bare W(110), reaction Hf(MeCp)2Me(OMe) → C14H19HfO* + H* (by C-H scission; Hf(MeCp)2Me(OMe) = methoxo(methyl)bis(methylcyclopentadienyl)hafnium) at a full inhibitor layer of acetic acid (bound by AcOH → C2H3O2* + ½ H2; 7.4 per nm²), less one molecule per cell,, 1.48 nm² cell, gas at 10 Pa by transition-state theory on r2SCAN+rVV10 (remark: not checked against measurements; a product has no bond to the surface, and might desorb; an unconfirmed saddle; assumes that the H is carried off; with estimated vibrations) → log10 of the net rate per site in s⁻¹ at 150 °C, ignoring competing reactions -24.3, log10 of the net rate per site in s⁻¹ at 250 °C, ignoring competing reactions -20.5, log10 of the net rate per site in s⁻¹ at 350 °C, ignoring competing reactions -17.9
bare (0001) face of ruthenium, reaction Ru(tmm)(CO)3 → Ru(tmm)(CO)2* + CO* (Ru(tmm)(CO)3 = tricarbonyl(trimethylenemethane)ruthenium) at a full inhibitor layer of butylamine (bound by BuNH2 → C4H10N* + ½ H2; 2.5 per nm²), less one molecule per cell,, 1.57 nm² cell, gas at 10 Pa by transition-state theory on optB88-vdW//r2SCAN+rVV10 (remark: not checked against measurements; the product can fall back, so it assumes a further step that takes 1 s; with estimated vibrations) → log10 of the net rate per site in s⁻¹ at 150 °C, ignoring competing reactions 2.4, log10 of the net rate per site in s⁻¹ at 250 °C, ignoring competing reactions 1.9, log10 of the net rate per site in s⁻¹ at 350 °C, ignoring competing reactions 1.6
amorphous Al2O3 with 7.2 OH per nm², reaction InMe3 → InC2H6* + CH3* (InMe3 = trimethylindium), 1.11 nm² cell, gas at 10 Pa by transition-state theory on r2SCAN+rVV10 (remark: this method missed its lab check on sticking probabilities; includes a surface proton's move; one patch of a glass that a learned potential made; the product can fall back, so it assumes a further step that takes 1 s; the slab has a lower form) → log10 of the net rate per site in s⁻¹ at 150 °C, ignoring competing reactions 0.3, log10 of the net rate per site in s⁻¹ at 250 °C, ignoring competing reactions -2.1, log10 of the net rate per site in s⁻¹ at 350 °C, ignoring competing reactions -4.2, log10 of the net rate per site in s⁻¹ at 450 °C, ignoring competing reactions -5.8
amorphous Ta$_2$O$_5$ film surface with an areal OH density of 4.7/nm², reaction C6H6N* + H2 → aniline + H* at a full inhibitor layer of aniline (bound by aniline + OH* → C6H6N* + H2O; 3.9 per nm²), 1.27 nm² cell, gas at 10 Pa by transition-state theory on HSE06-D3(BJ)//r2SCAN+rVV10 (remark: r2SCAN+rVV10 missed its lab check on layers' densities and losses; one patch of a glass that a learned potential made; the loss may only thin the layer; the slab has a lower form) → log10 of the net rate per site in s⁻¹ at 150 °C, ignoring competing reactions -12.8, log10 of the net rate per site in s⁻¹ at 250 °C, ignoring competing reactions -9.9, log10 of the net rate per site in s⁻¹ at 350 °C, ignoring competing reactions -7.9, log10 of the net rate per site in s⁻¹ at 450 °C, ignoring competing reactions -6.4
bare (111) face of platinum, reaction Ru(tmm)(CO)3 → C7H5O3Ru* + H* (by C-H scission; Ru(tmm)(CO)3 = tricarbonyl(trimethylenemethane)ruthenium) at a full inhibitor layer of butanethiol (bound by BuSH → C4H9S* + ½ H2; 5.4 per nm²), less one molecule per cell,, 1.67 nm² cell, gas at 10 Pa by transition-state theory on rev-vdW-DF2//r2SCAN+rVV10 (remark: not checked against measurements; an unconfirmed saddle; assumes that the H is carried off; with estimated vibrations) → log10 of the net rate per site in s⁻¹ at 150 °C, ignoring competing reactions -12.6, log10 of the net rate per site in s⁻¹ at 250 °C, ignoring competing reactions -10.6, log10 of the net rate per site in s⁻¹ at 350 °C, ignoring competing reactions -9.2
amorphous HfO2 with 6.7 OH per nm², reaction O-[C3H9Si]* + Hf(MeCp)2Me2 → O-Hf(MeCp)2Me* + [C3H9Si]Me (Hf(MeCp)2Me2 = dimethylbis(methylcyclopentadienyl)hafnium) at a full inhibitor layer of (dimethylamino)trimethylsilane (bound by SiMe3(NMe2) + H* → SiC3H9* + C2H7N; 2.5 per nm²), less one molecule per cell,, 1.19 nm² cell, gas at 10 Pa by transition-state theory on r2SCAN+rVV10 (remark: not checked against measurements; a higher saddle may lie on the way; an unconfirmed saddle; one patch of a glass that a learned potential made; with estimated vibrations) → log10 of the net rate per site in s⁻¹ at 150 °C, ignoring competing reactions -31.3, log10 of the net rate per site in s⁻¹ at 250 °C, ignoring competing reactions -25.9, log10 of the net rate per site in s⁻¹ at 350 °C, ignoring competing reactions -22.2
amorphous SiO2 with 4.1 OH per nm², reaction OH* + Si(OH)(OtBu)3 → C12H27O4Si* + H2O (Si(OH)(OtBu)3 = tris(tert-butoxy)(hydroxy)silane), 1.45 nm² cell, gas at 10 Pa by transition-state theory on optB88-vdW//r2SCAN+rVV10 (remark: r2SCAN+rVV10 missed its lab check on sticking probabilities; one patch of a glass that a learned potential made; the slab has a lower form; with estimated vibrations) → log10 of the net rate per site in s⁻¹ at 150 °C, ignoring competing reactions -4.8, log10 of the net rate per site in s⁻¹ at 250 °C, ignoring competing reactions -1.5, log10 of the net rate per site in s⁻¹ at 350 °C, ignoring competing reactions -0.5, log10 of the net rate per site in s⁻¹ at 450 °C, ignoring competing reactions -0.9
bare TiN(100) surface, reaction MoOCl4 → MoOCl3* + Cl* at a full inhibitor layer of acetylacetone (enol) (bound by Hacac → C5H7O2* + ½ H2; 3.4 per nm²), less one molecule per cell,, 1.78 nm² cell, gas at 10 Pa by transition-state theory on rev-vdW-DF2//r2SCAN+rVV10 (remark: not checked against measurements; from a constrained structure, not a true saddle; its electronic state is in doubt; the product can fall back, so it assumes a further step that takes 1 s; with estimated vibrations) → log10 of the net rate per site in s⁻¹ at 250 °C, ignoring competing reactions -1.1, log10 of the net rate per site in s⁻¹ at 400 °C, ignoring competing reactions -0.8, log10 of the net rate per site in s⁻¹ at 550 °C, ignoring competing reactions -1.0
amorphous WO3 with 4.1 OH per nm² (a model of tungsten's native oxide), reaction Ru(dmbd)(CO)3 → C9H9O3Ru* + H* (by C-H scission; Ru(dmbd)(CO)3 = tricarbonyl(2,3-dimethylbutadiene)ruthenium), 1.46 nm² cell, gas at 10 Pa by transition-state theory on optB88-vdW//r2SCAN+rVV10 (remark: r2SCAN+rVV10 missed its lab check on sticking probabilities; one patch of a glass that a learned potential made; the product can fall back, so it assumes a further step that takes 1 s; with estimated vibrations) → log10 of the net rate per site in s⁻¹ at 150 °C, ignoring competing reactions -24.0, log10 of the net rate per site in s⁻¹ at 250 °C, ignoring competing reactions -22.3, log10 of the net rate per site in s⁻¹ at 350 °C, ignoring competing reactions -21.2, log10 of the net rate per site in s⁻¹ at 450 °C, ignoring competing reactions -20.3
bare NiAl(110), reaction [C6H6N]* + Hf(NMe2)4 → NMe2* + [C6H6N]Hf(NMe2)3 (Hf(NMe2)4 = tetrakis(dimethylamido)hafnium) at a full inhibitor layer of aniline (bound by aniline → C6H6N* + ½ H2; 4.3 per nm²), 0.92 nm² cell, gas at 10 Pa by transition-state theory on r2SCAN+rVV10 (remark: not checked against measurements; an inhibitor lifts off the surface, over an unknown barrier; from a constrained structure, not a true saddle; its electronic state is in doubt; the final products' energy is unknown; with estimated vibrations) → log10 of the net rate per site in s⁻¹ at 150 °C, ignoring competing reactions -53.1, log10 of the net rate per site in s⁻¹ at 250 °C, ignoring competing reactions -44.2, log10 of the net rate per site in s⁻¹ at 350 °C, ignoring competing reactions -38.2
bare (111) face of copper, reaction RuO4 → RuO3* + O* at a full inhibitor layer of trichloro(propyl)silane (bound by Si(nPr)Cl3 → SiC3H7Cl2* + Cl*; 2.0 per nm²), 1.48 nm² cell, gas at 10 Pa by transition-state theory on optB88-vdW//r2SCAN+rVV10 (remark: not checked against measurements; from a constrained structure, not a true saddle; the inhibitors move aside, over an unknown barrier; the rate leaves out the wait in a deeper state, so may be far too fast; the top may be a constrained point on the way into the layer; with estimated vibrations) → log10 of the net rate per site in s⁻¹ at 150 °C, ignoring competing reactions 3.8, log10 of the net rate per site in s⁻¹ at 250 °C, ignoring competing reactions 3.3, log10 of the net rate per site in s⁻¹ at 350 °C, ignoring competing reactions 2.9
amorphous Si$_3$N$_4$ with 4.3 NH$_2$ and 4.3 NH per 100 Å² of surface, reaction [C2H3O2]* + Mo(CO)6 → [C2H3O2]Mo(CO)5* + CO at a full inhibitor layer of acetic acid (bound by AcOH + NH2* → C2H3O2* + NH3; 4.3 per nm²), 1.16 nm² cell, gas at 10 Pa by transition-state theory on ωB97M-V//r2SCAN+rVV10 (remark: not checked against measurements; its edge-sharing tetrahedra may be unusually reactive; one patch of a glass that a learned potential made; the slab has a lower form; with estimated vibrations) → log10 of the net rate per site in s⁻¹ at 150 °C, ignoring competing reactions -9.1, log10 of the net rate per site in s⁻¹ at 250 °C, ignoring competing reactions -7.4, log10 of the net rate per site in s⁻¹ at 350 °C, ignoring competing reactions -6.3
native oxide of Co metal (wurtzite CoO(0001) model, 5.7 bridging OH groups per nm²), reaction O-H* + HfCl4 → O-HfCl3* + HCl at a full inhibitor layer of acetic acid (bound by AcOH + OH* → C2H3O2* + H2O; 5.7 per nm²), less one molecule per cell,, 1.40 nm² cell, gas at 10 Pa by transition-state theory on HSE06-D3(BJ)//r2SCAN+rVV10 (remark: not checked against measurements; from a constrained structure, not a true saddle; the products lie above the transition state; with estimated vibrations) → log10 of the net rate per site in s⁻¹ at 150 °C, ignoring competing reactions -1.7, log10 of the net rate per site in s⁻¹ at 250 °C, ignoring competing reactions 1.7, log10 of the net rate per site in s⁻¹ at 350 °C, ignoring competing reactions 3.7
amorphous TiO2 with 4.1 OH per nm², reaction O-H* + MoO2Br2 → O-MoOBr2(OH)*, 1.46 nm² cell, gas at 10 Pa by transition-state theory on optB88-vdW//r2SCAN+rVV10 (remark: r2SCAN+rVV10 missed its lab check on sticking probabilities; a higher saddle may lie on the way; an unconfirmed saddle; from a constrained structure, not a true saddle; one patch of a glass that a learned potential made; the product can fall back, so it assumes a further step that takes 1 s; with estimated vibrations) → log10 of the net rate per site in s⁻¹ at 150 °C, ignoring competing reactions -0.9, log10 of the net rate per site in s⁻¹ at 250 °C, ignoring competing reactions -3.5, log10 of the net rate per site in s⁻¹ at 350 °C, ignoring competing reactions -5.2, log10 of the net rate per site in s⁻¹ at 450 °C, ignoring competing reactions -6.5
Cu$_2$O(100) with 5.6×10¹⁴ cm⁻² bridging OH (copper native oxide model), reaction MoOF4 → MoOF3* + F*, 1.43 nm² cell, gas at 10 Pa by transition-state theory on HSE06-D3(BJ)//r2SCAN+rVV10 (remark: r2SCAN+rVV10 missed its lab check on sticking probabilities; a lower path may exist; an electron probably moves on adsorption; the product can fall back, so it assumes a further step that takes 1 s; with estimated vibrations) → log10 of the net rate per site in s⁻¹ at 150 °C, ignoring competing reactions -8.7, log10 of the net rate per site in s⁻¹ at 250 °C, ignoring competing reactions -7.1, log10 of the net rate per site in s⁻¹ at 350 °C, ignoring competing reactions -7.5, log10 of the net rate per site in s⁻¹ at 450 °C, ignoring competing reactions -8.3
amorphous MoO3 with 4.1 OH per nm² (a model of molybdenum's native oxide), reaction MoCl5 → MoCl4* + Cl* at a full inhibitor layer of butanethiol (bound by BuSH + OH* → C4H9S* + H2O; 4.1 per nm²), 1.46 nm² cell, gas at 10 Pa by transition-state theory on rev-vdW-DF2//r2SCAN+rVV10 (remark: not checked against measurements; a product has no bond to the surface, and might desorb; a surface atom is drawn up, over an unknown barrier; includes a rearrangement of the surface; may be too low, as electrons probably enter the slab's coarsely sampled conduction band; no saddle was found; one patch of a glass that a learned potential made; other bonds change too; the product can fall back, so it assumes a further step that takes 1 s; the products lie above the transition state; with estimated vibrations) → log10 of the net rate per site in s⁻¹ at 250 °C, ignoring competing reactions -7.4, log10 of the net rate per site in s⁻¹ at 400 °C, ignoring competing reactions -8.8, log10 of the net rate per site in s⁻¹ at 550 °C, ignoring competing reactions -9.6